| Formula | Space group | System | Theory | Remark | Result |
|---|---|---|---|---|---|
| layered perovskite Sr2MoO4 | I4/mmm | - | DFT (PBEsol) | - | volume per atom 14 Å^3/atom |
| CuSnO3 | R32 | at 5 GPa | DFT (PBEsol) | - | magnetic moment per atom 0.2 μ_B/atom |
| Sr2HfTiO6 | P4/mmm | - | SevenNet-0 (machine-learned potential) | - | formation energy -3.3 eV per atom |
| ScMn2SbO6 | R3 | - | DFT (PBE) | not the ground state | formation energy -1.9 eV per atom |